With PBEsol, we obtain for the (110) face of intermetallic Mg4Pd5Cu (P4/mmm) (8.9 Å slab) (remark: doubtful) a DOS within ~0.2 eV of EF of 0.394 states/eV per atom. With PBEsol, we obtain for YbAl2Ge2 (ytterbium aluminum germanide) (P-3m1) a DOS within ~0.2 eV of EF of 1.452 states/eV per atom. With PBEsol, we obtain for the (10-10) face of La6GaSb2 (lanthanum gallium antimonide) (P-62m) (22.1 Å slab) a DOS within ~0.2 eV of EF of 1.301 states/eV per atom. Calculations on the (001) face of intermetallic NiAu2 (C2/m) (6.7 Å slab) with HSE06 yield a DOS within ~0.2 eV of EF of 0.241 states/eV per atom, a spin polarization P close to the Fermi level of -8.95 % and a maximum local spin moment of 1.002 μB. With r²SCAN, we obtain for the (11-20) face of BaPd2Ge (barium palladium germanide) (R-3m) (8.7 Å slab) a DOS within ~0.2 eV of EF of 0.815 states/eV per atom. With PBEsol, we obtain for the (11-20) face of ordered Hf0.5Zr0.5Cu3 (R-3) (11.1 Å slab) a DOS within ~0.2 eV of EF of 0.483 states/eV per atom. With PBEsol, we obtain for the (11-20) face of Sr2FeAuO6 (strontium iron gold oxide) (R-3) (11.2 Å slab) (remark: not the ground state) a DOS within ~0.2 eV of EF of 0.227 states/eV per atom, a spin polarization P close to the Fermi level of -17.54 % and a maximum local spin moment of 2.452 μB. With HSEsol, we obtain for the (110) face of Ir3CoSi2 (iridium cobalt silicide) (Pmc21) (3.5 Å slab) a DOS within ~0.2 eV of EF of 0.441 states/eV per atom, a spin polarization P close to the Fermi level of 19.46 % and a maximum local spin moment of 2.283 μB. Calculations on a film with its surfaces parallel to the (110) planes of intermetallic HfZr2Ag (thickness ~9 Å, Ti replacing the outermost Zr atoms) with PBEsol yield a DOS within ~0.2 eV of EF of 1.190 states/eV per atom, a spin polarization P close to the Fermi level of 37.91 % and a maximum local spin moment of 0.997 μB. With r²SCAN, we obtain for a (0001) film of Ta2Nb5 (about 13 Å thick ({111} on the underlying cubic axes), with Mo for the outermost Ta) a DOS within ~0.2 eV of EF of 1.186 states/eV per atom. Calculations on ZnSnSbBi (R3m) with PBEsol yield a DOS within ~0.2 eV of EF of 0.188 states/eV per atom, a mean Fermi speed of 5.764 10⁵ m/s, a Voigt–Reuss–Hill shear modulus of 15.58 GPa, a Young's modulus (Voigt–Reuss–Hill average) of 41.61 GPa, a C11 of 67.50 GPa and a C12 of 37.96 GPa. With BEEF-vdW, we obtain for the (110) face of AgSn4Se5 (silver tin selenide) (I4/m) (19.6 Å slab) a DOS within ~0.2 eV of EF of 0.344 states/eV per atom. With PBEsol, we obtain for the (110) surface of MgHf3N (Cmcm) (6.3 Å film) a DOS within ~0.2 eV of EF of 1.321 states/eV per atom. With HSE06, we obtain for the (100) face of intermetallic IrPd2Zn5 (I4/mmm) (5.8 Å slab) (remark: doubtful) a DOS within ~0.2 eV of EF of 0.277 states/eV per atom. Calculations on a film with its surfaces parallel to the (100) planes of intermetallic Ca2Pd2Bi (slab thickness of about 8 Å, surface indexed in the ordered cell) with PBEsol (remark: doubtful) yield a DOS within ~0.2 eV of EF of 0.386 states/eV per atom. With r²SCAN, we obtain for the (100) face of CaFeNiAs2 (calcium iron nickel arsenide) (I-4m2) (7.9 Å slab) (remark: not the ground state) a DOS within ~0.2 eV of EF of 0.395 states/eV per atom, a spin polarization P close to the Fermi level of 38.55 % and a maximum local spin moment of 2.798 μB.